| crystal | space group | system | theory | remark | total magnetic moment per cell [μ_B] | maximum spin magnetic moment on a single atom [μ_B] |
|---|---|---|---|---|---|---|
| C | Fmmm | N substituting for C, 1 in 48 | rVV10 | doubtful | 0.111 | 0.007 |